interstitial H in amorphous InGaZnO4 (cooled at 3 K/ps), Fermi level at the conduction band minimum, against ½H2
functional: DD-PBE0
remark: a learned potential made the glass; not checked against measurements; some of its traps are shallow in r2SCAN, and may ionise in a larger cell
standard deviation over sites of the formation energy (charge -1): 0.32 eV